DFT results

compound & space group & theory & bandgap of the input band structure (HSE06 with SOC) [eV] \\
\hline
BiSb$_{3}$Te$_{6}$ & C2/m, no. 12 & r2SCAN's bands fitted to HSE06's (with spin-orbit coupling) & 0.13 \\
Ag$_{5}$YBa$_{2}$S$_{6}$ & C2/m, no. 12 & r2SCAN's bands fitted to HSE06's (with spin-orbit coupling) & 2.24 \\